{"compound": "AlGaIn3P5", "space_group": "R3m", "method": "DFT-PBEsol", "K_0 [GPa]": 73}
{"compound": "Ti2HfSiC4", "space_group": "P3m1", "system": "+0.8% biaxial strain in the (0001) plane", "method": "DFT (LDA)", "V/N [Å3/atom]": 12.6}
{"compound": "GaAl2Zn6V3", "space_group": "C2/m", "system": "-1.5% biaxial strain in the (001) plane", "method": "hybrid DFT (HSE06)", "DOS near E_F (about ±0.4 eV) [states/eV per atom]": 0.229, "E_strain [meV/atom]": 5.620, "avg. in-plane stress (+ = tension) [GPa]": -4.536}
{"compound": "NbKS3", "space_group": "Amm2", "method": "hybrid DFT (HSE06)", "remark": "doubtful: it includes the strain energy of another functional's geometry", "formation energy per atom [eV per atom]": -1.07}
{"compound": "HfZr2Se5S", "space_group": "Cm", "method": "rVV10", "max. Γ phonon freq. (computed cell) [cm⁻¹]": 280.0, "mixing enthalpy with respect to P-31m HfZr2Se6 and P-31m HfZr2S6 [meV/atom]": 1.133}
{"compound": "Ga3Cu2La", "space_group": "P6/mmm", "method": "DFT-PBEsol", "lattice constant a [Å]": 5.362, "cell parameter along the c axis [Å]": 4.071, "crystal density [g/cc]": 7.784, "mean nearest-neighbour distance [Å]": 2.647}
{"compound": "Al5InAs3Sb3", "space_group": "P3m1", "system": "-1% biaxial strain in the (11-20) plane", "method": "PET-OMAD-S (machine-learned potential)", "E_strain [meV/atom]": 1.877, "avg. in-plane stress (+ = tension) [GPa]": -1.130}
{"compound": "As2SSe2", "space_group": "R-3m", "system": "+3% biaxial strain in the (0001) plane, other dimensions held", "method": "rVV10", "theoretical E_gap [eV]": 0.16, "experiment": "unstrained As2SSe2 (amorphous): optical gap 1.62 eV (298 K, glass; edge at 15% transmission, 0.178 cm thick (absorption about 8 cm-1), optical transmission)"}
{"compound": "PtCuS2", "space_group": "Pmna", "method": "DFT-PBEsol", "theoretical E_gap [eV]": 0.00}
{"compound": "SrB2Se4", "space_group": "Cccm", "method": "DFT-PBEsol", "min. optical phonon freq. at Γ (imag. as negative) [cm⁻¹]": 44.84, "relative permittivity ε_r (electronic contribution, averaged over directions)": 6.092, "lattice thermal conductivity at 300 K, averaged over x, y and z [W m-1 K-1]": 4.138, "average κ_L at 300 K (isotopically pure) [W m-1 K-1]": 4.364, "n_avg (long-wavelength limit, mean over directions)": 2.468}
{"compound": "BaSiS3", "space_group": "C2/m", "system": "on the lattice of BaSiSe3", "method": "hybrid DFT (HSE06)", "theoretical E_gap [eV]": 3.98}
{"compound": "In2Sc2LaN5", "space_group": "Imm2", "method": "DFT (r2SCAN)", "crystal density [g/cc]": 6.582, "mean nearest-neighbour distance [Å]": 2.266, "lattice constant a [Å]": 3.339, "length of lattice vector b [Å]": 4.729, "cell parameter along the c axis [Å]": 16.88, "average distance from the La site to its 6 nearest neighbors [Å]": 2.503}
{"compound": "SnCdPbS3", "space_group": "P3m1", "method": "N12", "direction-averaged hole mass m_h (harmonic mean) [mₑ]": 0.521}
{"compound": "Cu2MgSiS2TeSe", "space_group": "P1", "method": "DFT-PBEsol", "theoretical E_gap [eV]": 1.03}
{"compound": "BaInAl", "space_group": "I4/mmm", "method": "hybrid DFT (HSE06)", "V/N [Å3/atom]": 31.8}
{"compound": "Ga2InAu", "space_group": "P4/mmm", "method": "DFT-PBEsol", "DOS near E_F (about ±0.2 eV) [states/eV per atom]": 0.406, "polycrystalline shear modulus in the Voigt-Reuss-Hill approximation [GPa]": 8.04, "Hill Young's modulus E_H [GPa]": 23.14, "C11 [GPa]": 73.84, "C12 [GPa]": 59.09, "C13 [GPa]": 54.77}